formula & system & theory & remark & result \\
\hline
Si-Si bond cleavage in Si(SiH$_3$)$_2$(OH)-SiH$_3$ (a cluster model of silicon) by NH$_3$ in aqueous solution & 3 additional explicit water molecules, 1 M etchant, direct pathway without an adduct, not the lowest path found & ωB97M-V/C-PCM//B3LYP-D4 & this method missed its lab check & Gibbs energy barrier at 25 °C (largest rise from the reactants or any minimum reached first) 121.4 kJ/mol \\
the aqueous cleavage of the Si-O bond of Si(OH)3-OB(OH)3⁻ (a cluster model of borosilicate glass) by two HF & 3 further explicit waters, etchant at 1 mol/L, its parts already together, associative path & ωB97M-V/SMD//B3LYP-D4 & this method missed its lab check & Gibbs energy barrier at 25 °C (largest rise from the reactants or any minimum reached first) 56.5 kJ/mol; log10 of the Eyring rate per bond in s⁻¹ (25 °C, 1 mol/L of preassociated etchant) 2.9 \\
cleavage of the Ge–Si bond by aqueous NH$_2$O⁻ in the Ge(SiH$_3$)$_3$-SiH$_3$ cluster model of SiGe & 3 additional explicit water molecules, 1 M etchant, direct pathway without an adduct, not the lowest path found & r2SCAN-D4/SMD//B3LYP-D4 & this method missed its lab check; ωB97M-V's barriers for Ge and SiGe are far above those from measured etch rates & Gibbs energy barrier at 25 °C (largest rise from the reactants or any minimum reached first) 146.6 kJ/mol \\
F⁻-induced Si-O bond rupture with NH$_4$⁺ present in the Si(OH)F$_2$-OSi(OH)$_3$ cluster model of SiO$_2$ in aqueous media & with 3 extra water molecules treated explicitly, 1 mol L⁻¹ preassembled etchant, via an associative pathway & ωB97M-V/SMD//B3LYP-D4 & this method missed its lab check & Gibbs energy barrier at 25 °C (largest rise from the reactants or any minimum reached first) 67.1 kJ/mol; log10 of the Eyring rate per bond in s⁻¹ (25 °C, 1 mol/L of preassociated etchant) 1.0 \\
Si–Ge oxidation by HO$_2$⁻(aq) in SiGe modeled as the SiF$_3$-Ge(SiH$_3$)$_3$ cluster & 3 extra explicit H2O, [etchant] = 1 M, multistep oxidation, not the lowest path found & ωB97M-V/C-PCM//B3LYP-D4 & this method missed its lab check; ωB97M-V's barriers for Ge and SiGe are far above those from measured etch rates & Gibbs energy barrier at 25 °C (largest rise from the reactants or any minimum reached first) 38.9 kJ/mol \\
aqueous-phase Mo–O bond scission via O-attack of NH$_2$OH on the MoO$_3$ model cluster MoO$_2$(OH)-OMoO$_2$OH & with 3 more explicit water molecules and 1 mol dm⁻³ etchant, entering group attaches to the metal first, not the most favourable route found & ωB97M-V/C-PCM//B3LYP-D4 & this method missed its lab check; the metal has fewer neighbors than in many solids, so may react far more easily than its film; the metal may hold too few waters; ωB97M-V's barriers on metals are below measured ones; forms with a further bridge, which can be much lower, were left out & Gibbs energy barrier at 25 °C (largest rise from the reactants or any minimum reached first) 50.6 kJ/mol \\
aqueous cleavage of the B-O bond of [BF3-OSiH3]⁻ (a cluster model of borosilicate glass) by water (helped by H3PO4) & 3 extra explicit water molecules, etchant 1 M, non-lowest alternative pathway, dissociative route & PBE0-D3(BJ)/SMD//B3LYP-D4 & this method missed its lab check; rough, as a constrained structure stands in for a saddle & Gibbs energy barrier at 25 °C (largest rise from the reactants or any minimum reached first) 130.4 kJ/mol \\
Hf–O bond cleavage in Hf(OH)F$_2$-OHf(OH)$_3$ (a cluster model of HfO$_2$) by H$_2$O$_2$ in aqueous solution with the reagent's O–O bond left intact & with 3 more explicit water molecules and 1 mol dm⁻³ etchant, entering group attaches to the metal first, not the most favourable route found & ωB97M-V/SMD//B3LYP-D4 & this method missed its lab check; the metal has fewer neighbors than in many solids, so may react far more easily than its film; the metal may hold too few waters; ωB97M-V's barriers on metals are below measured ones; forms with a further bridge, which can be much lower, were left out & Gibbs energy barrier at 25 °C (largest rise from the reactants or any minimum reached first) 73.3 kJ/mol \\
Si–N bond cleavage by aqueous H$_2$F$_3$⁻ in the silicon nitride cluster model SiH(OH)$_2$-NHSiH$_3$ & associative pathway, 3 additional explicit waters, etchant concentration 1 mol/L & r2SCAN-D4/SMD//B3LYP-D4 & this method missed its lab check; ωB97M-V's Si-N barriers are far below those from measured etch rates & Gibbs energy barrier at 25 °C (largest rise from the reactants or any minimum reached first) 38.2 kJ/mol; log10 of the Eyring rate per bond in s⁻¹ (25 °C, 1 mol/L of etchant) 6.1 \\
wet-etch reaction in which aqueous OH⁻ breaks the Ge-Ge bond of germanium modeled as a GeH$_2$(GeH$_3$)-GeH$_3$ cluster & microsolvated with 1 extra H2O, 1 mol·L⁻¹ etchant, adduct-free direct route & ωB97M-V/SMD//B3LYP-D4 & this method missed its lab check; with so few waters the barrier may be far off; ωB97M-V's barriers for Ge and SiGe are far above those from measured etch rates & Gibbs energy barrier at 25 °C (largest rise from the reactants or any minimum reached first) 91.3 kJ/mol; log10 of the Eyring rate per bond in s⁻¹ (25 °C, 1 mol/L of etchant) -3.2; log10 of the second-order Eyring rate constant per bond in L mol⁻¹ s⁻¹ (25 °C, dilute limit) -3.2 \\
Si–N bond cleavage by aqueous HF$_2$⁻ in the silicon nitride cluster model Si(OH)$_3$-NHSiH$_3$ & associative pathway, 4 additional explicit waters, etchant concentration 1 mol/L & ωB97M-V/SMD//B3LYP-D4 & this method missed its lab check; ωB97M-V's Si-N barriers are far below those from measured etch rates & Gibbs energy barrier at 25 °C (largest rise from the reactants or any minimum reached first) 49.7 kJ/mol; log10 of the Eyring rate per bond in s⁻¹ (25 °C, 1 mol/L of etchant) 4.1; log10 of the second-order Eyring rate constant per bond in L mol⁻¹ s⁻¹ (25 °C, dilute limit) 4.1 \\
F⁻ attack on an InCl$_2$(H$_2$O)-OIn(OH)$_2$(H$_2$O) cluster representing In$_2$O$_3$ with In–O bond rupture in aqueous medium & with 3 more explicit water molecules and 1 mol dm⁻³ etchant, entering group attaches to the metal first, not the most favourable route found & r2SCAN-D4/SMD//B3LYP-D4 & this method missed its lab check; the metal has fewer neighbors than in many solids, so may react far more easily than its film; the metal may hold too few waters; ωB97M-V's barriers on metals are below measured ones; forms with a further bridge, which can be much lower, were left out & Gibbs energy barrier at 25 °C (largest rise from the reactants or any minimum reached first) 47.6 kJ/mol \\
acid hydrolysis of the Ge–Si bond in the SiGe cluster model Ge(SiH$_3$)$_2$(OH)-SiH$_3$ by aqueous H$_3$O⁺ & explicit solvation by 3 extra waters, 1 molar etchant, direct channel, not via an adduct & PBE0-D3(BJ)/SMD//B3LYP-D4 & this method missed its lab check; probably too high, as the hydronium must stay beside the bond; ωB97M-V's barriers for Ge and SiGe are far above those from measured etch rates & Gibbs energy barrier at 25 °C (largest rise from the reactants or any minimum reached first) 176.8 kJ/mol; log10 of the Eyring rate per bond in s⁻¹ (25 °C, 1 mol/L of etchant) -18.2 \\
hydrated F⁻ and NH$_4$⁺ cleaving the Ge-Ge bond of Ge(OH)$_3$-GeH$_3$, a cluster model of Ge & with 3 extra water molecules treated explicitly, 1 mol L⁻¹ preassembled etchant, via an associative pathway & LC-ωPBE-D3(BJ)/SMD//B3LYP-D4 & this method missed its lab check; ωB97M-V's barriers for Ge and SiGe are far above those from measured etch rates & Gibbs energy barrier at 25 °C (largest rise from the reactants or any minimum reached first) 147.2 kJ/mol; log10 of the Eyring rate per bond in s⁻¹ (25 °C, 1 mol/L of preassociated etchant) -13.0 \\
the aqueous cleavage of the Si-O bond of Si(OH)3-OSi(NH2)3 (a cluster model of silicon oxynitride) by water & 3 further explicit waters, in pure water, an alternative to the lowest path found, associative path & r2SCAN-D4/SMD//B3LYP-D4 & this method missed its lab check & Gibbs energy barrier at 25 °C (largest rise from the reactants or any minimum reached first) 71.7 kJ/mol \\
the aqueous cleavage of the Ge-Ge bond of Ge(OH)F2-GeH3 (a cluster model of germanium) by F⁻ & 3 further explicit waters, etchant at 1 mol/L, associative path & LC-ωPBE-D3(BJ)/SMD//B3LYP-D4 & this method missed its lab check; B3LYP-D4 and ωB97M-V disagree, so the saddle may be misplaced; ωB97M-V's barriers for Ge and SiGe are far above those from measured etch rates & Gibbs energy barrier at 25 °C (largest rise from the reactants or any minimum reached first) 161.1 kJ/mol; log10 of the Eyring rate per bond in s⁻¹ (25 °C, 1 mol/L of etchant) -15.4 \\